Computed values

ScIn3N4 (Pm-3m) by LDA (remark: doubtful: it includes the strain energy of another functional's geometry) => formation energy from the elements -0.55 eV/atom